Calculated properties

| crystal | symmetry | system | theory | remark | result |
|---|---|---|---|---|---|
| gaseous HfCl3(NH3)⁺ | - | singlet, cation of: amminetrichlorohafnium | ωB97X-D3(BJ) | - | stockholder (Hirshfeld) charge on Hf 0.81 e; Hirshfeld charge q(Cl) per atom -0.09 e; Hirshfeld charge of the ammine ligand 0.44 e |
| initially bare MgO(100), after adsorbing 11.4 HF per nm² | - | 1.41 nm² cell | HSE06//r2SCAN+rVV10 | a rebuilt layer, which a real surface needn't reach | ΔV_vac relative to the unmodified surface, referenced to the bulk-like potential in the slab interior 0.17 eV |
| Hf0.5Zr0.5O2:Sc,Nb (12.5 and 12.5 cat%, respectively) in the monoclinic P21/c phase | - | fully relaxed, single Hf12Zr12Sc4Nb4O64 SQS | r2SCAN+rVV10 | - | mean net Bader charge of Sc 2.12 e; mean net Bader charge of Hf 2.72 e; mean net Bader charge of Zr 2.68 e; mean net Bader charge of Nb 2.88 e; mean net Bader charge of O -1.33 e |
| amorphous indium gallium zinc oxide with an atomic ratio of In:Ga:Zn = 2:1:1 | - | In atom (bonded to 5 O at 2.06 to 2.36 Å), pristine, quenched model 2 | r2SCAN meta-GGA | such values missed their lab check, which had only other elements; a learned potential made the glass | ¹¹⁵In quadrupolar coupling constant C_Q 245 MHz; quadrupole asymmetry parameter η 0.52 |
| aqueous Nb–N bond cleavage by H2O2 (O–O bond intact) in the NbO(OH)2-NHNbO(OH)2 cluster model of an oxidized niobium nitride surface | - | 3 extra explicit H2O, [etchant] = 1 M, incoming ligand coordinates to the metal first | ωB97M-V/SMD//B3LYP-D4 | this method missed its lab check; the change with temperature is unreliable; rough, as its top isn't a saddle; the metal has fewer neighbors than in many solids, so may react far more easily than its film; the metal may hold too few waters; ωB97M-V's barriers on metals are below measured ones; forms with a further bridge, which can be much lower, were left out | Gibbs free energy barrier at 80 °C (largest rise from the reactants or any preceding minimum, including off-path minima) 38.0 kJ mol⁻¹; log10 of the pseudo-first-order Eyring rate constant per bond in s⁻¹ at 80 °C and 1 mol/L etchant 7.2 |
| wurtzite GaN | - | germanium-fluorine pair (Ge_Ga–F_i), charge 0, atom: N with 1 Ge at 1.92 Å and 3 Ga at 1.98 Å, 1.9 Å from the defect | r2SCAN ΔSCF | such values missed their lab check | N 1s binding energy shift with respect to the pristine bulk 0.41 eV; initial-state contribution to the N 1s core-level shift relative to the perfect crystal 0.48 eV; final-state contribution to the N 1s core-level shift relative to the perfect crystal -0.07 eV |
| the product complex of the gas-phase abstraction MoH2Cp2 + H → MoHCp2 + H2 | - | doublet | PBE0-D3(BJ)//ωB97X-D3(BJ) | not checked against measurements | ΔH_298 with respect to the isolated reactants -145.5 kJ mol⁻¹ |
| a shorted capacitor of wurtzite AlN (0001) between Al(111) electrodes | - | 10 cation planes thick, fcc Al strained to fit the film, abrupt single-domain model, planes counted from the interface that the polarization points away from | r2SCAN+rVV10 | not checked against measurements; an electrode reconstructed | DOS at the Fermi level in cation layer 7 3.8e-05 per eV per cation; DOS at the Fermi level in cation layer 8 0.00033 per eV per cation; DOS at the Fermi level in cation layer 9 0.0042 per eV per cation; DOS at the Fermi level in cation layer 10 0.032 per eV per cation |
| clean Si(111)-2×2 with adatoms | - | band of the umbrella of GeH3 bonded to Si (one mode per cell) at the reacting site after the step GeH4(g) → GeH3* + H* (at an adatom and the nearest rest atom (bare Si and bare Si)), 1.5 nm² cell | r2SCAN+rVV10 | the product may have lower forms | harmonic frequency ω 772 cm⁻¹; harmonic wavenumber after deuteration (H → D) 554 cm⁻¹ |
| gaseous RuCpH(CO)2 | - | name: dicarbonyl(cyclopentadienyl)hydridoruthenium | PBE0-D3(BJ)//ωB97X-D3(BJ) | not checked against measurements; the ion is at best metastable; a dipole-bound anion wouldn't show in this basis | adiabatic electron affinity 0.11 eV |
| transfer of one CH3CH(CH2)CH3 group from adsorbed Al(CH3CH(CH2)CH3)2F to the Al-terminated γ-TiAl(110) surface (leaving adsorbed Al(CH3CH(CH2)CH3)F) | - | - | optB88-vdW//rev-vdW-DF2 | this method puts whole depositions too far uphill | reaction energy E_rxn, non-interacting separate adsorbates 0.01 eV |
| amorphous indium-gallium oxide (3:1 In:Ga) | - | In atom (bonded to 6 O at 2.07 to 2.43 Å), pristine, quenched model 2 | r2SCAN meta-GGA | such values missed their lab check, which had only other elements; a learned potential made the glass; the sign means little, as η is near 1 | ¹¹⁵In quadrupolar coupling constant C_Q -179 MHz; quadrupole asymmetry parameter η 0.95 |
| BN | F-43m | interstitial As, charge -1, no free-carrier scattering | PBEsol (partly with r2SCAN force constants) + T-matrix and Boltzmann transport | the same calculation in r2SCAN missed its lab check on dopants that give free carriers; the defect's scattering is probably a little low; from a small supercell, whose images affect the defect strongly | defect concentration for a 10% reduction in lattice thermal conductivity at 300 K 1.6e+18 cm⁻³; defect concentration for a 50% reduction in lattice thermal conductivity at 300 K 2.8e+19 cm⁻³ |
| In2Ca4N | I4_1/amd, tetragonal | structure optimized with r2SCAN | r2SCAN meta-GGA | - | ρλ along the a axis at constant λ 27.5 ×10⁻¹⁶ Ω m²; ρ₀λ product along c (constant mean free path approximation) 130 ×10⁻¹⁶ Ω m²; ρλ (constant λ, from direction-averaged σ) 37.3 ×10⁻¹⁶ Ω m² |
| single O atom inserted into amorphous Ta75Si25 | - | averaged over cells | r2SCAN on a learned potential's geometries | a learned potential made the glass | mean hop length along the easiest endless path 1.4 Å |
| gas-phase dissociative ionization e⁻ + Ir(Me-amd)(cod) → Ir(cod) + Me-amd⁺ (rearranged) + 2 e⁻ | - | Me-amd: N,N'-dimethylacetamidinato, cod: 1,5-cyclooctadiene | r2SCAN-D4//ωB97X-D3(BJ) | not checked against measurements | thermochemical threshold Eth(0 K) 12.94 eV |